DFT results

crystal & space group & theory & V/N [Å³/atom] \\
\hline
Ba3SrZn2 & P4mm & r2SCAN+rVV10 & 41.1 \\